Computed values

TaNb14Fe [#123] by DFT-r2SCAN -> logarithmic volume derivative of the magnetic moment 2.42, bulk modulus −V(∂P/∂V) 175 GPa
NaGaSiSe4 [#63] by r2SCAN+rVV10 -> number of 4s electrons per gallium atom in filled states 1.0, occupied Ga 4s band centre relative to the VBM -7.41 eV, number of 4p electrons per gallium atom in filled states 1.7, number of 3p electrons per silicon atom in filled states 2.2, number of 4p electrons per selenium atom in filled states 4.6, occupied Se 4p band centre relative to the VBM -2.58 eV
Ca2CrF8 [#2] by r2SCAN+U -> mean Cr spin magnetic moment including the spin polarization it induces 2 Bohr magnetons
LiCr2TiO6 [#1] by r2SCAN+U -> energy above the convex hull 68 meV per atom, mass density 4.39 g cm⁻³
Ag2HgSnSe2S2 [#5] by r2SCAN+rVV10 -> 11 component of the elastic stiffness tensor in Voigt notation 55.2 GPa, 12 component of the elastic stiffness tensor in Voigt notation 35.0 GPa, 13 component of the elastic stiffness tensor in Voigt notation 32.5 GPa, 22 component of the elastic stiffness tensor in Voigt notation 47.8 GPa, 23 component of the elastic stiffness tensor in Voigt notation 39.4 GPa, 33 component of the elastic stiffness tensor in Voigt notation 63.7 GPa
AgAuSe [#4] by r2SCAN+rVV10 -> density of states at the Fermi level 0.016 per eV per atom
ScTi2AlN [#123] by DFT-r2SCAN -> interband part of Im ε(ω) at a photon energy of 0.5 eV 22, interband part of Im ε(ω) at a photon energy of 0.75 eV 23, interband part of Im ε(ω) at a photon energy of 1 eV 18, interband part of Im ε(ω) at a photon energy of 1.25 eV 16, interband part of Im ε(ω) at a photon energy of 1.5 eV 13, interband part of Im ε(ω) at a photon energy of 2 eV 20
ZrAu8 [#139] by DFT-r2SCAN -> Zr 4d PDOS at EF (states/eV/Zr atom) 1.53, Au 5d PDOS at EF (states/eV/Au atom) 0.12